DFT results

Co1 Ni1 Pt1 Ru3 (P4mm) by GGA-PBEsol -> density 13.47 g cm⁻³, nearest-neighbor distance averaged over all atoms 2.552 Å, unit-cell edge length a 2.631 Å, c-axis length 10.97 Å, average distance from the Ru site to its 12 nearest neighbors 2.617 Å
S4 Se2 Sn2 V1 (Cm), antiferromagnetic order between adjacent (010) planes by rVV10 -> density 4.489 g cm⁻³, nearest-neighbor distance averaged over all atoms 2.518 Å
Ba1 Cd1 Pt1 (P4/nmm) by GGA-PBEsol -> density 9.433 g cm⁻³, unit-cell edge length a 4.437 Å
As2 Bi1 Ca4 Sb1 Zn2 (Cm) by r2SCAN meta-GGA -> density 4.829 g cm⁻³, nearest-neighbor distance averaged over all atoms 2.766 Å, unit-cell edge length a 16.09 Å, b-axis lattice constant 4.352 Å, c-axis length 7.579 Å, cell angle beta (conventional cell) 90.39 °
periclase (magnesium oxide) by rev-vdW-DF2 -> density 3.558 g cm⁻³, nearest-neighbor distance averaged over all atoms 2.111 Å, unit-cell edge length a 4.222 Å, average distance from the Mg site to its 4 nearest neighbors 2.111 Å [observed: density 3.58 g/cm³ (periclase, 298 K), a = 4.2 Å (periclase, fully sintered)]
Y6HgIn5 (Cmmm) by r2SCAN meta-GGA -> density 6.868 g cm⁻³, nearest-neighbor distance averaged over all atoms 3.230 Å, unit-cell edge length a 5.316 Å, b-axis lattice constant 15.94 Å, c-axis length 7.463 Å, average distance from the Hg site to its 8 nearest neighbors 3.229 Å
Al3 As3 In1 Sb1 (P3m1) by r2SCAN meta-GGA -> density 4.363 g cm⁻³, nearest-neighbor distance averaged over all atoms 2.500 Å, unit-cell edge length a 4.166 Å, c-axis length 13.73 Å, average distance from the Sb site to its 4 nearest neighbors 2.659 Å
C2H7N3S2 (P-1), at a pressure of 3 GPa by r2SCAN+D3(BJ) -> density 1.882 g cm⁻³, nearest-neighbor distance averaged over all atoms 1.189 Å, shortest N–neighbor distance in the first coordination shell 1.027 Å, d_max from N to its first coordination shell 1.442 Å, relative volume variation -9.979 %
Al6 Ta5 (Cmmm) by r2SCAN meta-GGA -> density 9.816 g cm⁻³, nearest-neighbor distance averaged over all atoms 2.649 Å, unit-cell edge length a 4.427 Å, b-axis lattice constant 28.52 Å, c-axis length 2.858 Å, average distance from the Al site to its first coordination shell 2.586 Å
La3 Lu1 O1 (Pm-3m) by GGA-PBEsol -> density 7.749 g cm⁻³, nearest-neighbor distance averaged over all atoms 2.744 Å, unit-cell edge length a 5.069 Å, average distance from the Lu site to its 12 nearest neighbors 3.584 Å
As3 K2 P1 Ru4 (Amm2) by r2SCAN meta-GGA -> density 5.766 g cm⁻³, nearest-neighbor distance averaged over all atoms 2.550 Å, unit-cell edge length a 5.770 Å, b-axis lattice constant 5.767 Å, c-axis length 12.78 Å, average distance from the K site to its 20 nearest neighbors 3.730 Å
barium indate (P21/c) by r2SCAN meta-GGA -> density 4.711 g cm⁻³, nearest-neighbor distance averaged over all atoms 2.147 Å, unit-cell edge length a 9.273 Å, b-axis lattice constant 7.295 Å, c-axis length 6.310 Å, cell angle beta (conventional cell) 105.2 °
Al3 Au1 Pr1 (I4mm) by GGA-PBEsol -> density 6.995 g cm⁻³, nearest-neighbor distance averaged over all atoms 2.632 Å, unit-cell edge length a 4.273 Å, c-axis length 10.89 Å, average distance from the Au site to its 5 nearest neighbors 2.520 Å
Ag1 Eu2 Pd2 (C2/c) by GGA-PBEsol -> density 9.474 g cm⁻³, nearest-neighbor distance averaged over all atoms 2.810 Å, unit-cell edge length a 9.856 Å, b-axis lattice constant 5.602 Å, c-axis length 8.229 Å, cell angle beta (conventional cell) 105.5 °
Ca2 Fe2 N3 Na1 (Cc) by r2SCAN meta-GGA -> density 3.619 g cm⁻³, nearest-neighbor distance averaged over all atoms 2.066 Å, unit-cell edge length a 6.225 Å, b-axis lattice constant 10.99 Å, c-axis length 6.889 Å, cell angle beta (conventional cell) 90.14 °
Co2 Cu8 Pt1 (C2/m) by r2SCAN meta-GGA -> density 10.41 g cm⁻³, nearest-neighbor distance averaged over all atoms 2.486 Å, unit-cell edge length a 13.11 Å, b-axis lattice constant 3.708 Å, c-axis length 5.522 Å, cell angle beta (conventional cell) 102.5 °
Co4 Fe4 Ge3 Si1 (Cc) by GGA-PBEsol -> density 8.693 g cm⁻³, nearest-neighbor distance averaged over all atoms 2.352 Å, unit-cell edge length a 7.645 Å, b-axis lattice constant 9.821 Å, c-axis length 8.130 Å, cell angle beta (conventional cell) 118.0 °
Y2Cr2B3 (C2/m) by r2SCAN meta-GGA -> density 4.872 g cm⁻³, nearest-neighbor distance averaged over all atoms 2.141 Å, unit-cell edge length a 10.45 Å, b-axis lattice constant 3.806 Å, c-axis length 5.594 Å, cell angle beta (conventional cell) 105.6 °
Fe5Pt4Mn (Pmmm) by GGA-PBEsol -> density 14.27 g cm⁻³, nearest-neighbor distance averaged over all atoms 2.579 Å, unit-cell edge length a 2.668 Å, b-axis lattice constant 3.655 Å, c-axis length 13.30 Å, average distance from the Mn site to its 12 nearest neighbors 2.588 Å
Cd4 Se1 Te3 (P-43m), under biaxial strain of +0.8% in the (001) plane by r2SCAN meta-GGA -> density 5.605 g cm⁻³, nearest-neighbor distance averaged over all atoms 2.750 Å, shortest Se–neighbor distance in the first coordination shell 2.700 Å, d_max from Se to its first coordination shell 2.700 Å, ε_⊥ (normal to the (001) plane) -1.111 %
Ba2 Cu2 Se1 Te2 (C2/m) by HSE06 hybrid DFT -> density 5.236 g cm⁻³, nearest-neighbor distance averaged over all atoms 2.701 Å, unit-cell edge length a 14.72 Å, b-axis lattice constant 4.589 Å, c-axis length 7.076 Å, cell angle beta (conventional cell) 102.4 °
Ba1 Si1 Te3 (C2/m) by HSE06 hybrid DFT -> density 4.974 g cm⁻³, nearest-neighbor distance averaged over all atoms 2.699 Å, unit-cell edge length a 12.55 Å, b-axis lattice constant 10.20 Å, c-axis length 5.738 Å, cell angle beta (conventional cell) 94.58 °
Ag2 Si3 (P63/mmc) by GGA-PBEsol -> density 5.571 g cm⁻³, nearest-neighbor distance averaged over all atoms 2.513 Å, unit-cell edge length a 3.757 Å, c-axis length 14.63 Å, average distance from the Si site to its first coordination shell 2.601 Å
Ag2 Hg7 (P-31m) by r2SCAN meta-GGA -> density 13.19 g cm⁻³, nearest-neighbor distance averaged over all atoms 3.095 Å, unit-cell edge length a 5.402 Å, c-axis length 8.070 Å, average distance from the Hg site to its 12 nearest neighbors 3.194 Å
Ge2 Pb3 S1 Se4 (R3m) by r2SCAN meta-GGA -> density 7.020 g cm⁻³, nearest-neighbor distance averaged over all atoms 2.840 Å, unit-cell edge length a 4.156 Å, c-axis length 52.89 Å, average distance from the Ge site to its 6 nearest neighbors 2.864 Å
Ba1 Br1 Lu1 Te2 (P4/mmm) by HSE06 hybrid DFT -> density 5.806 g cm⁻³, nearest-neighbor distance averaged over all atoms 3.044 Å, unit-cell edge length a 5.875 Å, c-axis length 5.365 Å, average distance from the Br site to its 2 nearest neighbors 2.683 Å
Ir5 Nb4 Ni3 (Pm) by r2SCAN meta-GGA -> density 14.22 g cm⁻³, nearest-neighbor distance averaged over all atoms 2.536 Å, unit-cell edge length a 4.872 Å, b-axis lattice constant 8.295 Å, c-axis length 4.942 Å, cell angle beta (conventional cell) 118.1 °
Co4 Ir3 Ru1 (Pmmm) by GGA-PBEsol -> density 15.72 g cm⁻³, nearest-neighbor distance averaged over all atoms 2.550 Å, unit-cell edge length a 3.547 Å, b-axis lattice constant 3.687 Å, c-axis length 7.375 Å, average distance from the Ir site to its 12 nearest neighbors 2.577 Å
Bi1 K1 Nb2 O6 (I-42m) by r2SCAN meta-GGA -> density 6.789 g cm⁻³, nearest-neighbor distance averaged over all atoms 2.148 Å, unit-cell edge length a 5.657 Å, c-axis length 8.101 Å, average distance from the Bi site to its 12 nearest neighbors 2.843 Å
titanium diselenide (R-3m) by r2SCAN+D3(BJ) -> density 5.074 g cm⁻³, nearest-neighbor distance averaged over all atoms 2.547 Å, unit-cell edge length a 3.533 Å, c-axis length 18.69 Å, average distance from the Ti site to its 6 nearest neighbors 2.547 Å [observed: TiSe2 (hexagonal, P-3m1): density 5.26 g/cm³]
Fe1 Rh2 Se6 (C2/m) by GGA-PBEsol -> density 7.586 g cm⁻³, nearest-neighbor distance averaged over all atoms 2.400 Å, unit-cell edge length a 18.23 Å, b-axis lattice constant 3.654 Å, c-axis length 4.834 Å, cell angle beta (conventional cell) 91.20 °
NaAg2AlCl6 (R3) by GGA-PBEsol -> density 3.632 g cm⁻³, nearest-neighbor distance averaged over all atoms 2.422 Å, unit-cell edge length a 6.602 Å, c-axis length 17.38 Å, average distance from the Al site to its 6 nearest neighbors 2.336 Å